First-principles data

formula & symmetry & case & method & result \\
\hline
V$_{2}$WSi & P4$_{2}$/mmc & - & r2SCAN & ρ$_{calc}$ 9.63 g/cm³; E$_{hull}$ (compound itself excluded from the hull) 28 meV atom⁻¹; cohesion energy 5.91 eV/atom; density of states at the Fermi level 0.43 per eV per atom \\
chrysoberyl (beryllium aluminate) & - & - & HSE06 & magnetic moment 0.00 μB/atom \\
Sn$_{2}$Nb$_{2}$O$_{7}$ & Cc & - & SCAN & magnetic moment 0.00 μB/atom \\
Li$_{3}$Zn$_{4}$AsS$_{8}$ & P$\bar{4}$ & (102) face & r2SCAN & E$_{surf}$ 0.47 J m⁻² \\
CsSc$_{12}$Si$_{2}$Te$_{12}$ & P2/m & - & r²SCAN+rVV10 & ρ$_{calc}$ 5.22 g/cm³; E$_{hull}$ (compound itself excluded from the hull) 46 meV atom⁻¹; cohesion energy 4.67 eV/atom; density of states at the Fermi level 0.41 per eV per atom \\
YGe$_{3}$ & Cmcm & - & r2SCAN & magnetic moment 0.00 μB/atom \\
MnCoPtSn & Pmmn & - & r2SCAN & ρ$_{calc}$ 11.78 g/cm³; cohesion energy 4.57 eV/atom; density of states at the Fermi level 0.24 per eV per atom \\
Sr3SnSe2S2 & P31 & - & r²SCAN+rVV10 & shear modulus of elasticity 25 GPa; modulus of elasticity 62 GPa \\
LiSn$_{2}$Te$_{3}$ & R$\bar{3}$m & - & r²SCAN+rVV10 & ρ$_{calc}$ 5.85 g/cm³; E$_{hull}$ (compound itself excluded from the hull) 47 meV atom⁻¹; cohesion energy 3.12 eV/atom; density of states at the Fermi level 0.46 per eV per atom \\
HoHfPt$_{6}$ & P4/mmm & - & r2SCAN & ρ$_{calc}$ 19.07 g/cm³; E$_{hull}$ (compound itself excluded from the hull) -4 meV atom⁻¹; density of states at the Fermi level 0.39 per eV per atom \\
Rb$_{6}$Mo$_{2}$O$_{9}$ & Fm$\bar{3}$m & - & r2SCAN & shear modulus of elasticity 9 GPa; modulus of elasticity 24 GPa \\
Zr$_{2}$As & P4/nmm & (100) face & r²SCAN+rVV10 & electron work function 3.65 eV \\